Simulation summary

## Ir (space group Fm-3m), C-N pair (interstitial C and interstitial N), 108-site supercell, 4.19 Å apart, sharing no host neighbours, C beside 6 Ir, N beside 4 Ir
PBEsol on rescaled r²SCAN geometries results
remark: not checked against measurements; may not be converged with the cell's size
binding energy (positive if they attract): 0.049 eV

## Cu (space group Fm-3m), interstitial H paired with Mn substituting for Cu, 108-site cell, d_pair = 1.80 Å, 3 host neighbors in common, CN(H–Cu) = 3
PBEsol on rescaled r²SCAN geometries results
remark: not checked against measurements
binding energy (positive if they attract): -0.179 eV

## one Sc atom on a free-standing 1H-WS2 monolayer with a top-bottom S vacancy pair at the closest possible separation
rev-vdW-DF2 on r²SCAN+rVV10 geometries results
remark: the same calculation in r2SCAN+rVV10 missed its lab check
binding energy (at its deepest site, against the free atom, positive if bound): 4.28 eV
energy relative to the free atom (at the transition state for passing through): 0.82 eV
energy relative to an adatom on the pristine sheet (at its deepest site): -2.46 eV
energy relative to an adatom on the pristine sheet (at the transition state for passing through): 2.63 eV

## Al (space group Fm-3m), N-S pair, with N interstitial and S substituting off-center for Al,, 108-atom host supercell, solutes separated by 4.54 Å, no host atom adjacent to both, 4 aluminum atoms around N and 3 around S
DFT (r2SCAN) results
remark: not checked against measurements; may include binding to the vacancy beside S; may not be converged with the k-mesh
binding energy (positive if they attract): 0.066 eV

## one Co atom on free-standing pristine monolayer h-BN, at 6% biaxial tension
r²SCAN+rVV10 results
remark: this method missed its lab check
binding energy (at its deepest site, against the free atom, positive if bound): 1.01 eV
energy relative to the free atom (at the transition state for passing through): 1.05 eV
energy relative to bulk Co (at its deepest site): 3.89 eV
energy relative to bulk Co (at the transition state for passing through): 5.94 eV

## one S atom on free-standing graphene with a divacancy
RPBE-D3(0) on r²SCAN+rVV10 geometries results
remark: barely checked against measurements
binding energy (at its deepest site, against the free atom, positive if bound): 5.06 eV

## Rh (space group Fm-3m), interstitial O-O pair, supercell: 108 sites, separation: 3.21 Å, shared host neighbors: none, Rh neighbors of each O: 4
DFT (r2SCAN) results
remark: not checked against measurements; the interaction reaches far, so further shells and periodic images may matter
binding energy (positive if they attract): 0.305 eV

## one Li atom on free-standing monolayer h-BN with a six-atom hole (one ring)
r²SCAN+rVV10 results
remark: this method missed its lab check
binding energy (at its deepest site, against the free atom, positive if bound): 3.68 eV
energy relative to bulk Li (at its deepest site): -2.06 eV
energy relative to an adatom on the pristine sheet (at its deepest site): -3.54 eV

## one Li atom on free-standing pristine graphene
r²SCAN+rVV10 results
remark: this method missed its lab check
binding energy (at its deepest site, against the free atom, positive if bound): 1.38 eV
energy relative to the free atom (at the transition state for passing through): 6.19 eV
energy relative to bulk Li (at its deepest site): 0.24 eV
energy relative to bulk Li (at the transition state for passing through): 7.81 eV

## one Sr atom on a free-standing pristine PtSe2 monolayer with the octahedral 1T structure
r²SCAN+rVV10 results
remark: this method missed its lab check
binding energy (at its deepest site, against the free atom, positive if bound): 2.78 eV
energy relative to bulk Sr (at its deepest site): -0.80 eV

## Ir single atom on pristine InSe monolayer, free-standing
HSE06+rVV10 on r²SCAN+rVV10 geometries results
remark: the same calculation in r2SCAN+rVV10 missed its lab check
binding energy (at its deepest site, against the free atom, positive if bound): 5.65 eV
energy relative to the free atom (at the transition state for passing through): -3.36 eV

## isolated In atom on substrate-free 1T-SnS2 single layer with a cross-layer S vacancy pair on nearest-neighbour top and bottom sites
RPBE on r²SCAN+rVV10 geometries results
remark: the same calculation in r2SCAN+rVV10 missed its lab check
binding energy (at its deepest site, against the free atom, positive if bound): 1.66 eV
energy relative to the free atom (at the transition state for passing through): 0.25 eV
energy relative to an adatom on the pristine sheet (at its deepest site): 0.14 eV
energy relative to an adatom on the pristine sheet (at the transition state for passing through): 2.04 eV

## isolated W atom on substrate-free single-layer h-BN with a 21.8° misorientation tilt boundary of pentagons and heptagons having homonuclear N-N bonds
HSE06+rVV10 on r²SCAN+rVV10 geometries results
remark: the same calculation in r2SCAN+rVV10 missed its lab check
binding energy (at its deepest site, against the free atom, positive if bound): 2.63 eV
energy relative to an adatom on the pristine sheet (at its deepest site): -2.31 eV

## single Na atom on freestanding 1T-SnS2 monolayer with one S vacancy in the top S layer
RPBE on r²SCAN+rVV10 geometries results
remark: the same calculation in r2SCAN+rVV10 missed its lab check
binding energy (at its deepest site, against the free atom, positive if bound): 2.29 eV
energy relative to the free atom (at the transition state for passing through): -0.72 eV
energy relative to an adatom on the pristine sheet (at its deepest site): -0.32 eV
energy relative to an adatom on the pristine sheet (at the transition state for passing through): 1.26 eV

## single Y atom on free-standing graphene with a six-atom vacancy (one ring removed) whose 6 edge atoms are substituted by N
r²SCAN+rVV10 results
remark: this method missed its lab check
binding energy (at its deepest site, against the free atom, positive if bound): 8.85 eV
energy relative to bulk Y (at its deepest site): -4.51 eV
energy relative to an adatom on the pristine sheet (at its deepest site): -7.10 eV

## isolated Mo atom on defective free-standing ML 1H-WS2 (one V_S, upper S sublayer)
rev-vdW-DF2 on r²SCAN+rVV10 geometries results
remark: the same calculation in r2SCAN+rVV10 missed its lab check
binding energy (at its deepest site, against the free atom, positive if bound): 4.08 eV
energy relative to the free atom (at the transition state for passing through): 0.50 eV
energy relative to an adatom on the pristine sheet (at its deepest site): -3.10 eV
energy relative to an adatom on the pristine sheet (at the transition state for passing through): 1.48 eV